wurtzite GaN [P63mc], Ge on Ga's site next to a vacancy of N, charge +1, spin 1/2, about C3v symmetry, nucleus: Ga with 4 N at 1.94 to 1.95 Å, 5.2 Å from the atom with the most spin by HSE06 (remark: the isotropic part lacks core polarization) -> isotropic hyperfine parameter a(⁶⁹Ga) -13.4 MHz, ⁶⁹Ga anisotropic hyperfine parameter b (A∥ = a + 2b) 0.38 MHz
ZrHfO4 [Pc], F_{O}-F_{O} associate, polar orthorhombic phase, Hf and Zr in alternate (001) planes, charge +1, spin 1/2, on the O site with 1 Hf and 2 Zr at a mean 2.11 Å and the O site with 2 Hf and 1 Zr at a mean 2.11 Å, about C1 symmetry, nucleus: O with 2 Hf at 2.02 to 2.15 Å and 1 Zr at 2.14 Å, 3.52 Å from the atom with the most spin by DD-PBE0 on HSE06 geometries (remark: this charge is never the stable one) -> isotropic ¹⁷O HFCC -17.0 MHz, A_dip(¹⁷O) (A∥ = A_iso + 2A_dip) -2.41 MHz, quadrupolar coupling constant χ of oxygen-17 1.75 MHz, net spin within the atom's Voronoi cell 0.041 electrons
F-terminated α-quartz SiO2(0001) (9.7 F/nm²), etch step (*O)SiF3 + CF4(g) → *OCF3 + SiF4(g) (CF4 breaking the last Si-O back bond; once the site has reacted with 1 HF), cell area 1.44 nm² by transition-state theory on RPBE//r2SCAN+rVV10 (remark: r2SCAN+rVV10 missed its lab check on barriers) -> base-10 logarithm of the reaction rate in s⁻¹ per unoccupied site, starting from the gaseous reactant at 1 Torr and 25 °C -94.1, base-10 logarithm of the reaction rate in s⁻¹ per unoccupied site, starting from the gaseous reactant at 1 Torr and 250 °C -53.4, base-10 logarithm of the reaction rate in s⁻¹ per unoccupied site, starting from the gaseous reactant at 1 Torr and 600 °C -31.6
an In vacancy near the interface of pseudomorphic In0.5Ga0.5As on InP(001), 0.8 Å into the InP from interface 1, at a site bonded to 2 As + 2 P by HISS (remark: one site in one model; a metastable level in HSE06; the defect moves or rebonds away from this site; a broken-symmetry spin state; the same calculation in HSE06 missed its lab check) -> 0/-1 CTL relative to the In0.5Ga0.5As VBM 0.51 eV
diamond cubic Si, Se_{Si}-Au_{Si} associate, charge 0, spin 1/2, about Cs symmetry, nucleus: Si with 3 Si at 2.32 to 2.33 Å and 1 Au at 2.35 Å, 2.35 Å from the atom with the most spin by HSE06 (remark: sensitive to the k-mesh) -> net spin within the atom's Voronoi cell 0.011 electrons, s-projected spin magnetization within the atom's PAW sphere -0.003 electrons, atomic p spin population ρp (PAW sphere) -0.004 electrons, atomic d spin population ρd (PAW sphere) 0.005 electrons
β-Si3N4(0001) surface with 6.0 OH and 6.0 NH groups per nm², surface O atom (bonded to H and Si, and to Ga of the adsorbate; donating an H bond to N; level with the adsorbate-free surface's top heavy atom) beside intact adsorbed GaEt3, 0.67 nm⁻² coverage by r2SCAN on r2SCAN+rVV10 geometries (remark: the surface is metastable, as it has a lower form) -> ground-state Bader charge of O -1.50 e, Bader charge on core-ionised O, counting the hole's positive charge -0.92 e
monoclinic HfO2 [P21/c], F_{O}-Ca_{Hf} associate, charge 0, spin 1/2, on the O site with 3 Hf at a mean 2.08 Å, about C1 symmetry, nucleus: F with 2 Hf at 2.09 to 2.22 Å and 1 Ca at 2.23 Å, part of the defect, 2.94 Å from the atom with the most spin by r2SCAN on HSE06 geometries (remark: this charge is never the stable one) -> net spin within the atom's Voronoi cell 0.001 electrons
polar orthorhombic (Pca21) HfO2 with Gd on 12.5% of the cation sites and F on 6.25% of the anion sites, stress-free, one quasi-random Hf28Gd4O60F4 cell, lowest unconstrained path found for polarization reversal in 32 formula units by r2SCAN (remark: not checked against measurements) -> ΔEsw (switching barrier) 62.9 meV per formula unit
aqueous-phase Si–O bond-breaking reaction between HF and Si(OH)3-OH, extra explicit waters: 4, etchant: 1 M, mechanism: associative by LC-ωPBE-D3(BJ)/SMD//B3LYP-D4 (remark: this method missed its lab check; in ωB97M-V/SMD it lies below a neighboring minimum, so is no barrier from that side) -> Gibbs energy ΔG of transition state 2 (transfer of hydrogen) relative to the infinitely separated reactants at 25 °C 28.5 kJ/mol
polar orthorhombic (Pca21) ZrO2 with uncompensated vacancies on 3.12% of the O sites, (111) film at 0% biaxial strain, Zr32O62 cell, uniform polarization reversal with oxygen crossing the cation planes, through Pbcm by PBEsol (remark: not checked against measurements) -> ΔEsw (switching barrier) 120.2 meV per formula unit, energy of the switched state relative to the initial state, with the dopant sites unchanged 2.4 meV per formula unit, Ps along c (ΔP/2) 64.1 μC cm⁻²
the gas-phase protolysis SnClI3 + HI → SnI4 + HCl by PBE0-D3(BJ)//ωB97X-D3(BJ) -> ΔHr(T = 298 K) -25.3 kJ/mol
gaseous GaCp3, name: tris(cyclopentadienyl)gallium by G0W0@ωB97X-D3(BJ)//ωB97X-D3(BJ) -> BE of occupied level 1 (levels counted from the highest, degeneracies grouped) 8.2 eV